Computed values

We ran LDA on r2SCAN+rVV10 geometries on a shorted capacitor of wurtzite AlN (0001) on Pt(111) and under Ti-ended TiN(111) (8 cation planes thick, fcc Pt and rock-salt TiN strained to fit the film, abrupt single-domain model) (remark: not checked against measurements; an electrode reconstructed; such voltages were far off in lab checks, mostly with the wrong sign) and found that its built-in voltage (Φ_Bn,top − Φ_Bn,bottom)/q at D = 0 is -0.97 V.

We ran LDA on r2SCAN+rVV10 geometries on a shorted capacitor of tetragonal (P4mm) PbTiO3 (001) between Cr(001) electrodes (16 cation planes thick, ending in TiO2 below and PbO above, bcc Cr strained to fit the film, abrupt single-domain model) (remark: not checked against measurements; carriers spilled into the film in r2SCAN+rVV10, so barriers and fields reflect a pinned band edge, not the interface; sensitive to the k-mesh; such voltages were far off in lab checks, mostly with the wrong sign) and found that its built-in voltage (Φ_Bn,top − Φ_Bn,bottom)/q at D = 0 is -0.13 V.

When (001)-oriented polar orthorhombic Hf₀.₅Zr₀.₅O₂ (space group Pca2_1) between short-circuited oxygen-terminated RuO₂(100) electrodes (8 cation planes thick, ordered alloy, rutile RuO2 strained to fit the film, abrupt single-domain model, polarization counted from cubic fluorite, with 1 O added for each outermost cation at its top interface) is calculated with LDA on r2SCAN+rVV10 geometries (remark: not checked against measurements; carriers spilled into the film in r2SCAN+rVV10, so barriers and fields reflect a pinned band edge, not the interface; sensitive to spin; such voltages were far off in lab checks, mostly with the wrong sign), the built-in voltage (Φ_Bn,top − Φ_Bn,bottom)/q at D = 0 is 1.61 V.

When a short-circuited Pt(111)/Hf₀.₅Zr₀.₅O₂(111)/Pt(111) capacitor with the film in the ferroelectric Pca2_1 phase (6 cation planes thick, ordered alloy, fcc Pt strained to fit the film, abrupt single-domain model, polarization counted from cubic fluorite, with La in place of all the outermost cations and 1/2 O removed for each outermost cation at its top interface) is calculated with PBEsol on r2SCAN+rVV10 geometries (remark: not checked against measurements; an electrode reconstructed; such voltages were far off in lab checks, mostly with the wrong sign), the built-in voltage (Φ_Bn,top − Φ_Bn,bottom)/q at D = 0 is 0.83 V.

When a polar Pca2_1 Hf₀.₅Zr₀.₅O₂(001) slab between the (110) faces of two tungsten electrodes shorted together (8 cation planes, ordered cation sublattice, film's in-plane lattice imposed on bcc W, abrupt monodomain model, P taken from the cubic fluorite reference, top-interface O excess of 1/2 per topmost cation) is calculated with TASK on r2SCAN+rVV10 geometries (remark: not checked against measurements; such voltages were far off in lab checks, mostly with the wrong sign), the built-in voltage (Φ_Bn,top − Φ_Bn,bottom)/q at D = 0 is -0.20 V.

When the Pt(111)/w-Al₀.₆₇Sc₀.₃₃N(0001)/Pt(111) capacitor in short circuit (8 cation planes thick, ordered alloy with zigzag chains of the rarer cation, fcc Pt strained to fit the film, abrupt single-domain model, with Ru in place of the metal of the electrode's first plane at its top interface) is calculated with LDA on r2SCAN+rVV10 geometries (remark: not checked against measurements; an electrode reconstructed; such voltages were far off in lab checks, mostly with the wrong sign), the built-in voltage (Φ_Bn,top − Φ_Bn,bottom)/q at D = 0 is -0.28 V.